Computed values

I substituting for one Si atom in the top layer of the Co/Si-terminated CoSi(100) surface (I moves off-site on relaxation) was studied in rev-vdW-DF2 (remark: this method missed its lab check on pure metals; the clean slab may be magnetic), where its I_Si defect formation energy with chemical potentials fixed by gas-phase HI minus ½ H₂ for I and the elemental solid for Si equals -0.41 eV.
Within BEEF-vdW on rescaled rev-vdW-DF2 geometries, Cu in place of one Si atom in the top plane of the Si-terminated hexagonal MoSi2(10-11) surface (remark: the same calculation in rev-vdW-DF2 missed its lab check on pure metals) is found to have a substitutional energy of Cu at the Si site (μ_Cu and μ_Si from the pure solids) of 1.02 eV and an E_seg (vs. equivalent site 4.5 Å deep, negative when this site is preferred) of -0.16 eV.
Ru(101̄0) with one top-layer Ru atom replaced by C (C moves off-site on relaxation) was studied in r2SCAN+rVV10 on rescaled rev-vdW-DF2 geometries (remark: the same calculation in rev-vdW-DF2 missed its lab check on pure metals), where its C-on-Ru formation energy E_form (chemical potentials: gas-phase CH₄ − 2 H₂ for C, elemental solid for Ru) equals 2.63 eV and its E_seg (vs. equivalent site 4.6 Å deep, negative when this site is preferred) equals -2.19 eV.
Within BEEF-vdW on rescaled rev-vdW-DF2 geometries, substitutional Sb at the Ta site 4.2 Å below the Si-terminated TaSi₂(101̄2) surface (remark: the same calculation in rev-vdW-DF2 missed its lab check on pure metals; metastable, as a structure with a displaced host atom lies lower) is found to have a substitution energy of Sb for Ta (Sb referenced to gas-phase SbH₃ minus 3/2 H₂, Ta to solid Ta) of 4.00 eV.
Within r²SCAN, substitutional Ag on the Hf site in amorphous Hf₄₁Si₁₁N₄₈ (mean of the per-site values) (remark: not checked against measurements; a learned potential made the glass) is found to have a formation energy of the substitutional atom, bulk Ag and Hf references of 3.59 eV.
substitutional Mo on the Ru site in amorphous Ru₅₀Ta₅₀ (mean of the per-site values) was studied in PBEsol on r2SCAN geometries (remark: not checked against measurements; a learned potential made the glass; only 2 sites gave a value), where its formation energy of the substitutional atom, bulk Mo and Ru references equals 0.66 eV.
Within rev-vdW-DF2, Zr in place of one Si atom in the top plane of the Si-terminated CoSi2(111) surface (remark: this method missed its lab check on pure metals; the thin clean slab is slightly more stable with its upper planes slid) is found to have a substitutional energy of Zr at the Si site (μ_Zr and μ_Si from the pure solids) of 0.04 eV and an E_seg (vs. equivalent site 6.1 Å deep, negative when this site is preferred) of -0.42 eV.
one fluorine atom incorporated on the titanium sublattice of TiSi at 5.1 Å below the Si/Ti-terminated (210) face (axes b < c < a, F relaxes off the site) was studied in BEEF-vdW on rescaled rev-vdW-DF2 geometries (remark: the same calculation in rev-vdW-DF2 missed its lab check on pure metals), where its F_Ti defect formation energy with chemical potentials fixed by gas-phase HF minus ½ H₂ for F and the elemental solid for Ti equals 4.12 eV.
Within BEEF-vdW on rescaled rev-vdW-DF2 geometries, Ga substituting for one Al atom at a depth of 4.9 Å in Al/Sc-terminated Al₃Sc(111) (remark: the same calculation in rev-vdW-DF2 missed its lab check on pure metals) is found to have a substitution energy of Ga for Al (Ga referenced to gas-phase GaH₃ minus 3/2 H₂, Al to solid Al) of -1.40 eV.
Al-terminated γ-TiAl(110) with one Al atom replaced by Mg at a depth of 2.7 Å (hkl relative to the axes of the 4-atom unit cell) was studied in r2SCAN+rVV10 on rescaled rev-vdW-DF2 geometries (remark: the same calculation in rev-vdW-DF2 missed its lab check on pure metals; the slab may have a lower magnetic state), where its substitutional energy of Mg at the Al site (μ_Mg and μ_Al from the pure solids) equals 1.42 eV and its E_seg (vs. equivalent site 5.5 Å deep, negative when this site is preferred) equals -0.07 eV.
P replacing one Si atom at a depth of 3.1 Å in Ni-terminated δ-Ni₂Si(100) (b < a < c setting) was studied in RPBE on rescaled rev-vdW-DF2 geometries (remark: the same calculation in rev-vdW-DF2 missed its lab check on pure metals; the clean slab may be magnetic), where its substitution energy of P for Si (P referenced to gas-phase PH₃ minus 3/2 H₂, Si to solid Si) equals 0.40 eV.
Within RPBE on rescaled rev-vdW-DF2 geometries, one tin atom incorporated on the aluminum sublattice in the outermost plane of the aluminum-terminated (100) face of RuAl (remark: the same calculation in rev-vdW-DF2 missed its lab check on pure metals) is found to have a substitutional defect formation energy with chemical potentials from solid α-Sn and solid Al of 0.50 eV and an E_seg (vs. equivalent site 5.8 Å deep, negative when this site is preferred) of -0.93 eV.
one chlorine atom incorporated in MnP-type RhSi at the silicon lattice site 1.4 Å below the (011) surface terminated by silicon (b < a < c setting) was studied in r2SCAN+rVV10 on rescaled rev-vdW-DF2 geometries (remark: the same calculation in rev-vdW-DF2 missed its lab check on pure metals; metastable, as the impurity lies over 1 eV lower away from the site), where its Cl_Si defect formation energy with chemical potentials fixed by gas-phase HCl minus ½ H₂ for Cl and the elemental solid for Si equals 3.25 eV and its E_seg (vs. equivalent site 4.2 Å deep, negative when this site is preferred) equals -0.31 eV.
Rh(111) with one top-layer Rh atom replaced by Hf was studied in r2SCAN+rVV10 on rescaled rev-vdW-DF2 geometries (remark: the same calculation in rev-vdW-DF2 missed its lab check on pure metals; the slab may have a lower magnetic state), where its substitutional energy of Hf at the Rh site (μ_Hf and μ_Rh from the pure solids) equals -2.78 eV and its E_seg (vs. equivalent site 4.3 Å deep, negative when this site is preferred) equals -0.20 eV.
Ag substituting for one Ni atom at a depth of 0.3 Å in Ni/Si-terminated NiSi(111) (b < a < c setting) was studied in BEEF-vdW on rescaled rev-vdW-DF2 geometries (remark: the same calculation in rev-vdW-DF2 missed its lab check on pure metals), where its Ag-on-Ni substitutional formation energy E_form with chemical potentials from the elemental solids (Ni ferromagnetic) equals 1.21 eV and its E_seg (vs. equivalent site 4.0 Å deep, negative when this site is preferred) equals -1.28 eV.
Within RPBE on rescaled rev-vdW-DF2 geometries, Ti in place of one Ru atom 0.2 Å below the Ru/Si-terminated CsCl-type RuSi(110) surface (remark: the same calculation in rev-vdW-DF2 missed its lab check on pure metals) is found to have a substitutional energy of Ti at the Ru site (μ_Ti and μ_Ru from the pure solids) of -0.02 eV and an E_seg (vs. equivalent site 4.2 Å deep, negative when this site is preferred) of -1.02 eV.
O in place of one Ir atom 0.7 Å below the stepped Ir(211) surface (O relaxes off the site) was studied in rev-vdW-DF2 (remark: this method missed its lab check on pure metals; metastable, as the impurity lies over 1 eV lower away from the site), where its formation energy of substitutional O on the Ir site relative to H₂O(g) − H₂(g) and Ir(s) equals 2.08 eV and its E_seg (vs. equivalent site 4.6 Å deep, negative when this site is preferred) equals -2.07 eV.
one Zn atom filling a monovacancy 4.6 Å beneath the Mo(100) surface was studied in RPBE on rescaled rev-vdW-DF2 geometries (remark: the same calculation in rev-vdW-DF2 missed its lab check on pure metals), where its substitutional energy of Zn at the Mo site (μ_Zn and μ_Mo from the pure solids) equals 0.89 eV.
substitutional Cu on the Ta site in amorphous TaC (mean of the per-site values) was studied in r²SCAN (remark: not checked against measurements; a learned potential made the glass), where its formation energy of the substitutional atom, bulk Cu and Ta references equals 2.73 eV.
Within RPBE on rescaled rev-vdW-DF2 geometries, one Ta atom filling a monovacancy 2.2 Å beneath the Nb(110) surface (remark: the same calculation in rev-vdW-DF2 missed its lab check on pure metals) is found to have a substitutional energy of Ta at the Nb site (μ_Ta and μ_Nb from the pure solids) of -0.04 eV and an E_seg (vs. equivalent site 4.6 Å deep, negative when this site is preferred) of -0.02 eV.
Within RPBE on rescaled rev-vdW-DF2 geometries, the Si-terminated NiSi₂(111) surface with one Si atom at 3.0 Å depth replaced by Ni (remark: the same calculation in rev-vdW-DF2 missed its lab check on pure metals) is found to have an energy of substituting an atom from ferromagnetic solid nickel for silicon, with the removed atom going to solid silicon of -0.19 eV and an E_seg (vs. equivalent site 4.6 Å deep, negative when this site is preferred) of 0.22 eV.
W in place of one Ti atom 2.2 Å below the TiN(100) surface was studied in BEEF-vdW on rescaled rev-vdW-DF2 geometries (remark: the same calculation in rev-vdW-DF2 missed its lab check on pure metals), where its substitutional energy of W at the Ti site (μ_W and μ_Ti from the pure solids) equals 3.40 eV and its E_seg (vs. equivalent site 4.2 Å deep, negative when this site is preferred) equals -0.16 eV.
Within rev-vdW-DF2, the Si-terminated NbSi₂(101̄2) surface with one Si atom at 4.1 Å depth replaced by N (N moves off-site on relaxation) (remark: this method missed its lab check on pure metals) is found to have a substitution energy of N for Si (N referenced to gas-phase NH₃ minus 3/2 H₂, Si to solid Si) of 2.99 eV.
Within BEEF-vdW on rescaled rev-vdW-DF2 geometries, Cl in place of one N atom 0.8 Å below the N-terminated ε-TaN(10-11) surface (Cl relaxes off the site) (remark: the same calculation in rev-vdW-DF2 missed its lab check on pure metals; metastable, as the impurity lies lower away from the site) is found to have a substitution energy (Cl taken from gaseous HCl minus ½ H2, N returned to gaseous NH3 minus 3/2 H2) of -0.17 eV and an E_seg (vs. equivalent site 4.8 Å deep, negative when this site is preferred) of -5.97 eV.